DFT results

[HSE06 hybrid DFT] L21 AlTiZr₂, (110) face, slab thickness = 7.2 Å: mean density of states in a window of roughly ±0.2 eV centred on E_F = 0.478 states/eV per atom, electron spin polarization in an energy window around E_F = -16.19 %, maximum spin magnetic moment on a single atom = 1.803 Bohr magnetons
[HISS] hexagonal Ga₃CoTi₂ (P6₃/mmc), (10-10) face, slab thickness = 8.7 Å (remark: doubtful): vacuum work function = 4.0 eV
[r2SCAN+SOC] Ta5VSn2 (P-4m2): mean density of states in a window of roughly ±0.4 eV centred on E_F = 1.018 states/eV per atom
[rVV10] trigonal ordered ZrSe₀.₅Te₁.₅ (P-3m1), two-dimensional structure, thickness of 3 layers: cleavage energy = 0.4 J m⁻²